We ran r2SCAN meta-GGA on the (001) surface of Ti3TaO3N (space group Amm2) and found that its specific surface energy is 2.06 J/m².